Simulation summary

[transition-state theory on r2SCAN+rVV10] OH-terminated monoclinic HfO2(-111) (2.3 terminal and 2.3 bridging OH nm⁻²), reaction [C4H9S]* + MoO2Cl2 → Cl* + [C4H9S]MoO2Cl* at a full inhibitor layer of butanethiol (bound by BuSH + OH* → C4H9S* + H2O; 3.8 per nm²), less one molecule per cell,, A = 1.31 nm², P = 10 Pa (remark: not checked against measurements; from a constrained structure, not a true saddle; in the adsorbed product the ligand only bridges to the surface; the product can fall back, so it assumes a further step that takes 1 s; the separated products may be too high; with estimated vibrations): log10(net TOF / s⁻¹) at 250 °C, without competing reactions = -1.0, log10(net TOF / s⁻¹) at 400 °C, without competing reactions = -0.8, log10(net TOF / s⁻¹) at 550 °C, without competing reactions = -2.4